compound, symmetry, case, method, valence band maximum below the vacuum level [eV]
Ag2Pd(SO4)2, P-1, "(010) face, outermost layer O, subsurface AgSO, from the bulk band edges", hybrid DFT (HSE06), 8.24